{"compound": "AgSbGa2S5", "system": "sheet, +1% biaxial strain in its plane", "method": "DFT (PBEsol)", "remark": "doubtful: the k-mesh, or the interpolation on it, may be too coarse", "work function [eV]": 4.03}
{"compound": "S2Se2SnZr", "system": "two-dimensional crystal", "method": "DFT (PBEsol)", "remark": "doubtful", "work function [eV]": 5.96}
{"compound": "CoCl2", "system": "sheet", "method": "DFT (LDA)", "work function [eV]": 6.14}
{"compound": "GeSeTe", "system": "two-dimensional crystal, on the lattice of PtSeTe", "method": "rev-vdW-DF2", "remark": "doubtful: a control may not isolate what it is meant to, or may not be quite as described", "work function [eV]": 5.41}
{"compound": "AsCrS4", "system": "two-dimensional crystal, on the lattice of CrPS4", "method": "DFT (LDA)", "work function [eV]": 5.48}
{"compound": "S3SnTeTi", "system": "two-dimensional crystal", "method": "DFT (LDA)", "remark": "doubtful", "work function [eV]": 5.92}
{"compound": "ZrSiTe", "system": "sheet, +3% uniaxial strain along a shortest lattice vector", "method": "LAK", "remark": "doubtful", "work function [eV]": 4.83}
{"compound": "HfSe8Ti2Zr", "system": "two-dimensional crystal, -0.5% uniaxial strain in its plane, at right angles to a shortest lattice vector", "method": "DFT (LDA)", "work function [eV]": 5.57}
{"compound": "vanadium(III) oxychloride", "system": "two-dimensional crystal, +2.4% biaxial strain in its plane", "method": "DFT (LDA)", "work function [eV]": 5.43}
{"compound": "SSeTa", "system": "two-dimensional crystal, on the lattice of MoSSe", "method": "DFT (r2SCAN)", "remark": "doubtful", "work function [eV]": 5.74}
{"compound": "ordered GeS1.5Te0.5", "system": "two-dimensional crystal, -1.6% biaxial strain in its plane", "method": "r²SCAN+rVV10", "work function [eV]": 5.22}
{"compound": "Ga2SSb2Te5", "system": "two-dimensional crystal", "method": "rev-vdW-DF2", "remark": "doubtful", "work function [eV]": 4.88}
{"compound": "ordered TiS0.5Se1.5", "system": "two-dimensional crystal", "method": "DFT (r2SCAN)", "work function [eV]": 5.48}
{"compound": "BiCrS4", "system": "two-dimensional crystal", "method": "hybrid DFT (HSE06)", "remark": "doubtful: this k-mesh is coarse for a metal", "work function [eV]": 6.81}
{"compound": "SeSnTe", "system": "two-dimensional crystal, +3% biaxial strain in its plane", "method": "DFT (LDA)", "work function [eV]": 5.60}
{"compound": "tantalum disulfide", "system": "two-dimensional crystal, +2.4% uniaxial strain in its plane, at right angles to a shortest lattice vector", "method": "WC", "work function [eV]": 6.07}